| compound | method | remark | E_diss at 0 K [eV] |
|---|---|---|---|
| the gas-phase dissociation TeMe(SMe)⁺ → TeMe⁺ + SMe | ωB97M-V//ωB97X-D3(BJ) | not checked against measurements | 2.79 |